Calculated properties

| compound | space group | case | theory | remark | result |
|---|---|---|---|---|---|
| As-substituted 3C-SiC (F-43m, 1.56% of the Si sublattice, dopant concentration 7.6×10²⁰ cm⁻³) | - | non-SOC calculation, ordered array of neutral impurities, host at its undoped r2SCAN lattice constants | r2SCAN meta-GGA | not checked against measurements | band velocity at EF normalised to the undoped value after correction for band folding by the dopant array 0.99; spectral weight retained by the unfolded band at EF 99 %; fraction of the band's weight on arsenic at the Fermi surface 2.4 %; band weight on replaced host atom (undoped, at FS) 1.1 % |
| gaseous SeMe2 | - | name: dimethylselenium | B2GP-PLYP-D3(BJ)//ωB97X-D3(BJ) | not checked against measurements | adiabatic ionization potential 8.21 eV |
| pristine (100) surface of TiN | - | reaction [C4H9O3P]H* + MoO2Cl2 → [C4H9O3P]MoOCl2(OH)* at a full inhibitor layer of butylphosphonic acid (bound by BuPO3H2 → PC4H10O3* + ½ H2; 5.6 per nm²), A = 1.78 nm² per cell | optB88-vdW//r²SCAN+rVV10 | not checked against measurements | reaction energy with the products still adsorbed, referenced to the separated reactants 2.16 eV |
| CsCl-type NiAl(110) under a thin melt-quenched SiO2 layer deposited with about 4 extra O atoms per nm² | - | areal atomic density of layer 43 nm⁻², 2 samples averaged, 93 Å² periodic surface cell | r²SCAN + Boltzmann transport | this method missed its lab check on pure metals; a learned potential made the layer | diffuse scattering fraction 1 - p (0 for specular scattering) 0.798; surface-scattering contribution to the resistivity–thickness product per surface, thick-film limit, averaged over current directions 11.05 μΩ cm nm; dρ/d(1/t) per surface in the thick-film limit, J ∥ [001] 8.27 μΩ cm nm; dρ/d(1/t) per surface in the thick-film limit, J ∥ [1-10] 13.83 μΩ cm nm |
| bare CoSi2(111), ending in a Si-Co-Si trilayer | - | Cl atom (bonded to Si of the surface; one of 2 alike) of reacted WCl5 (split into Cl2W (on Co and Si), 2 × Cl (on Si) and Cl (on Co and Si)), coverage 0.91 per nm² | RPBE ΔSCF on r²SCAN+rVV10 geometries | its lab check passed, but had no case like this; other products may be lower | Cl 2p3/2 core-level binding energy (CLBE, Fermi-level reference, aligned to one measured peak) 198.25 eV |
| aqueous reaction with reactants NH2OH and GeH2(SiH3)2 and products GeH2(ONH2)(SiH3) and SiH4 | - | 1 M in pure H2O, no dissociation, no explicit solvent waters | ωB97M-V/SMD//B3LYP-D4 | checked against only a few measurements | Gibbs free energy of reaction at 25 °C 3.6 kJ mol⁻¹; electronic reaction energy 10.3 kJ mol⁻¹ |
| V_N near the Si4O5N2/Si(001) interface | - | at a depth of 0.1 Å in amorphous Si4O5N2 from interface 2, 3-fold coordinated by Si | HSE06 hybrid DFT | one site in one model; the defect moves or rebonds away from this site; includes a wider rearrangement of the stack; this method missed its lab check | effective correlation energy U for defect charge q = 0 -0.34 eV |
| vapor-phase oxidative addition (OA) step Rh(CH2CHCH2)(CO)2 + HI → RhH(CH2CHCH2)I(CO)2 | - | - | ωB97X-D3(BJ) | - | atomic charge of Rh in the first reactant from Hirshfeld population analysis 0.16 e; R_I–H (reacting bond in reactant 2) 1.61 Å; Mayer's bond order for the reacting iodine-hydrogen bond in the second-listed reactant 0.99; Hirshfeld partial charge on the I atom of the second reactant -0.06 e |
| SiH4 adsorbed on bare amorphous HfO2 | - | coverage 0.84 per nm², intact | RPBE-D3//r²SCAN+rVV10 | not checked against measurements; one small patch, and a learned potential made the glass; at best metastable, as a reacted form is lower in r2SCAN+rVV10 | adsorption energy (negative if bound) -0.40 eV |
| HfZrO4 | Pc, #7 | Fe_i migration, an ordered alloy, path: the lowest for long-range travel along one line, charge +3 | HSE06 hybrid DFT | a change of spin could lower the barrier; not checked against measurements | migration energy 3.47 eV |
| amorphous InGaZnO4 with a low mass density of 5.24 g cm⁻³ | - | O atom (bonded to 2 In, 1 Ga and 1 Zn; 3.38 Å from the defect) at an O vacancy holding one H (charge +1; as H on metal; the missing O was bonded to 1 Ga and 2 Zn; nearest metals Ga at 1.6 Å, Zn at 2.0 Å, Zn at 2.1 Å, Zn at 3.4 Å and Ga at 3.6 Å) | r2SCAN meta-GGA | not checked against measurements; a learned potential made the glass; without the cell's charged background, about 0.2 eV higher per unit of positive charge; with the core hole its sign may differ | initial-state ΔBE(O 1s) vs. the O mean in the defect-free film 0.42 eV; O 1s binding energy shift without final-state effects, relative to the same atom in the absence of the defect 0.22 eV |
| (2×1)-reconstructed Si(100) surface with each dimer atom capped by one F | - | surface Si atom (bonded to F and 3 Si; 1.5 Å below the surface's top heavy atom; one of 8 alike) | r²SCAN ΔSCF on r²SCAN+rVV10 geometries | - | Si 2p3/2 photoelectron peak position on a vacuum-referenced binding-energy scale calibrated with one experimental line 106.64 eV; silicon 2p3/2 core-electron binding energy shift (ΔCEBE) from the same level in the substrate 1.10 eV; initial-state component of the Si 2p3/2 binding energy shift with respect to the substrate line 0.67 eV; ΔBE_final(Si 2p3/2) vs. substrate peak 0.43 eV |
| reaction Hf(N(CH3)2)(Cp)* → Hf(Cp)* + N(CH3)2* on Si-terminated HfSi(210) (axes b < c < a) | - | - | r²SCAN+rVV10//rev-vdW-DF2 | this method puts whole depositions too far uphill | ΔrE for separately adsorbed species 1.18 eV |
| HfRhSi | Pnma, #62 | after r2SCAN structural relaxation, unit cell with b < a < c | r²SCAN + spin-orbit coupling | - | specific Sharvin conductance, (001) plane 0.447 ×10¹⁵ S/m²; specific Sharvin conductance, (100) plane 0.372 ×10¹⁵ S/m²; specific Sharvin conductance, (010) plane 0.444 ×10¹⁵ S/m²; specific Sharvin conductance, (110) plane 0.426 ×10¹⁵ S/m²; specific Sharvin conductance, (101) plane 0.430 ×10¹⁵ S/m²; specific Sharvin conductance, (011) plane 0.463 ×10¹⁵ S/m² |
| the first transition state in the aqueous cleavage of the Si-Si bond of SiH3-SiH3 (a cluster model of silicon) by HF | - | 3 further explicit waters, etchant at 1 mol/L, associative path; at this point: Si-F forms and 2 H transfers | ωB97M-V/SMD//B3LYP-D4 | - | Wiberg bond index of the Si–Si bond to the leaving group 0.99; charge of the central Si in Knizia's intrinsic atomic orbital scheme 0.51 e; partial charge on the leaving silicon from intrinsic atomic orbital analysis 0.37 e; forming-bond Si–F Wiberg index 0.24 |
| β-Si3N4(0001) with 6.0 NH2 and 6.0 NH per nm² | - | surface N atom (bonded to H and Si, and to Hf of the adsorbate; donating an H bond to N; 0.1 Å above the adsorbate-free surface's top heavy atom) beside the adsorbed product of the step N-H* + HfCp(NMe2)3 → N-Hf(C5H5)(NMe2)2* + HNMe2, coverage 0.67 per nm² | PBEsol ΔSCF on r²SCAN+rVV10 geometries | its lab check passed, but had no case like this; the product may have lower forms | N 1s BE (vs. E_vac of the adsorbate-free surface, one-point calibration to experiment) 400.71 eV; nitrogen 1s core-electron binding energy shift (ΔCEBE) from the same level in the substrate 0.16 eV |
| amorphous In-Ga-Zn oxide (In:Ga:Zn = 1:1:4) | - | Zn atom (neighbours O at 1.94, 1.99 and 2.01 Å; H at 1.67 Å; nearest metal Zn at 2.76 Å; 1.67 Å from the defect) at interstitial H (charge -1; as H on metal; nearest metals Zn at 1.7 Å, Zn at 1.7 Å, In at 2.8 Å, Ga at 3.0 Å and Zn at 3.4 Å) | r2SCAN meta-GGA | such values missed their lab check; a learned potential made the glass; usually not the lowest form at this charge; the sign means little, as η is near 1 | ⁶⁷Zn quadrupolar coupling constant C_Q 9.9 MHz; electric-field-gradient (EFG) asymmetry η 0.97 |
| gas-phase dissociation Sn(CH2Ph)Cl3⁺ → Sn(CH2Ph)Cl2⁺ + Cl | - | - | ωB97M-V//ωB97X-D3(BJ) | not checked against measurements | D(0 K) 2.59 eV |
| the aqueous reaction HF + GeH(OH)(GeH3)2 → GeH4 + GeHF(OH)(GeH3) | - | undissociated molecules at 1 mol/L in pure water, no explicit solvent | PBE0-D3(BJ)/SMD//B3LYP-D4 | checked against only a few measurements; the continuum hydrates HF too weakly | Gibbs free energy of reaction at 25 °C -35.5 kJ mol⁻¹ |
| dangling bond of Ge3≡Ge• type near the Ge(001)/GeO2 interface | - | 1.5 Å into the Ge from interface 2, total charge +1, reaction: Ge-H + H on an anion → bare Ge + H2 | HISS | one path at one site in one model; the end is hardly a minimum; the reactants have a lower arrangement; not checked against measurements | reaction energy ΔEr (EFS − EIS) 0.92 eV |
| Fe | Im-3m, #229 | cleavage on the (100) plane, cut across the 1.39 Å interlayer gap | DFT (PBEsol) | - | max. atomic magnetic moment (rigid opening displacement δ = 0.15 Å) 2.26 μ_B; max. atomic magnetic moment (rigid opening displacement δ = 0.3 Å) 2.37 μ_B; max. atomic magnetic moment (rigid opening displacement δ = 0.45 Å) 2.46 μ_B; max. atomic magnetic moment (rigid opening displacement δ = 0.6 Å) 2.52 μ_B; max. atomic magnetic moment (rigid opening displacement δ = 0.8 Å) 2.57 μ_B; max. atomic magnetic moment (rigid opening displacement δ = 1.05 Å) 2.64 μ_B |
| layered hexagonal (held flat) AlN with Mg on 25% of the cation sites and Mo on 8.33% of the cation sites | - | stress-free, one quasi-random Al32Mg12Mo4N48 cell | DFT-LDA | not checked against measurements; a structure has almost no gap, so the k-mesh may be too coarse; sensitive to the k-mesh or electronic state | relative energy with respect to the wurtzite phase 56.0 meV per formula unit |
| aqueous cleavage of the Si-H bond of Si(OSiH3)(SiH3)(OH)-H (a cluster model of silicon with oxygen) by HF | - | 3 extra explicit H2O, [etchant] = 1 M, associative pathway | PBE0-D3(BJ)/SMD//B3LYP-D4 | this method missed its lab check | Gibbs free energy barrier at 25 °C (largest rise from the reactants or any preceding minimum) 65.5 kJ mol⁻¹; log10 of the Eyring rate constant per bond (s⁻¹) at 25 °C and 1 M etchant 1.3 |
| an isolated pair of neutral Se and Ba atoms | - | lowest electronic state found, the interaction energy over the bare nuclei's repulsion | scalar-relativistic r²SCAN | not checked against measurements | interatomic screening function at 1.3 Å separation 0.00346; interatomic screening function at 1.4 Å separation 0.00253; interatomic screening function at 1.5 Å separation 0.00183; interatomic screening function at 1.6 Å separation 0.00129; interatomic screening function at 1.8 Å separation 0.000541; interatomic screening function at 2 Å separation 7.95e-05 |
| BH2(a) → BH(a) + H(a) on the Ir(111) facet | - | - | r²SCAN+rVV10//rev-vdW-DF2 | the same calculation in rev-vdW-DF2 missed its lab check | activation energy (Ea) relative to the adsorbed reactant state 0.03 eV |
| fragmentation of surface-bound Ni(CO)4 into Ni(CO)3 and CO adsorbates on NiSi(010) (Ni and Si in the terminating layer, unit cell edges b < a < c) | - | - | rev-vdW-DF2 | it probably has a faster way to split | d(Ni–C) at the transition state for the bond being cleaved 2.12 Å; absolute value of the transition-state imaginary frequency, frozen slab 37 cm^-1; net charge on the adsorbate at the saddle point (Bader partitioning) -1.93 e; zero-point energy correction to the forward activation energy 0.00 eV |
| bond scission in a free Mo(NH2) molecule yielding Mo and NH2 | - | - | ωB97M-V//ωB97X-D3(BJ) | not checked against measurements; a structure keeps a stray imaginary mode | bond cleavage energy at 0 K 2.76 eV |
| the aqueous cleavage of the Si-N bond of Si(NHSiH3)2(OH)-NHSiH3 (a cluster model of silicon nitride) by HF with acetic acid | - | 3 further explicit waters, etchant at 1 mol/L, its parts already together, associative path | LC-ωPBE-D3(BJ)/SMD//B3LYP-D4 | this method missed its lab check; ωB97M-V's Si-N barriers are far below those from measured etch rates | Gibbs free energy barrier at 25 °C (largest rise from the reactants or any preceding minimum) 36.9 kJ mol⁻¹; log10 of the per-bond transition state theory rate in s⁻¹ at 25 °C with 1 M preformed etchant complex 6.3 |
| tetragonal (P42/nmc) HfO2 with Er on 12.5% of the cation sites and compensating vacancies on 3.12% of the O sites | - | stress-free, one quasi-random Hf28Er4O62 cell | DFT-LDA | not checked against measurements; the tetragonal cell is distorted, and is tetragonal only on average | pseudocubic lattice parameter, shortest axis 5.050 Å; median of the three pseudocubic lattice parameters 5.051 Å; longest pseudocubic lattice parameter 5.067 Å |
| Y-doped antipolar orthorhombic Pbca Hf0.5Zr0.5O2 with 6.25% Y on the cation sites and 1.56% charge-compensating O vacancies on the O sites | - | Hf15Zr15Y2O63 SQS supercell, one configuration, matched to the polar phase's (001) plane at 0% biaxial strain, own lowest-energy orientation | r²SCAN+rVV10 | - | mean Bader charge on Y atoms 2.24 e; mean Bader charge on Hf atoms 2.73 e; mean Bader charge on Zr atoms 2.69 e; mean Bader charge on O atoms -1.36 e |
| bare monoclinic WO3(001) substrate | - | ordered monolayer of the phosphonic acid C12H24F3O3P (R-PO(OH)2 → RPO3H* + H*, R = 12,12,12-trifluorododecyl, H* on a surface anion), 3.69 × 10¹⁴ molecules/cm², 2 per cell | rev-vdW-DF2 | not checked against measurements; protons moved, so the layer isn't quite the equation's product | energy change per molecule on reaction of the gas with the uncoated surface (negative if energy is released) -2.88 eV; ΔE_rxn per unit area (vs uncoated surface + gas, negative if exothermic) -10.6 eV/nm² |
| an isolated pair of neutral Be and Mn atoms | - | lowest electronic state found, relative to the separate atoms | scalar-relativistic PBE0 | not checked against measurements | interatomic potential energy U(r) at r = 0.35 Å 616.8 eV; interatomic potential energy U(r) at r = 0.4 Å 438.2 eV; interatomic potential energy U(r) at r = 0.45 Å 322.1 eV; interatomic potential energy U(r) at r = 0.5 Å 242.6 eV; interatomic potential energy U(r) at r = 0.6 Å 141.1 eV; interatomic potential energy U(r) at r = 0.7 Å 81.93 eV |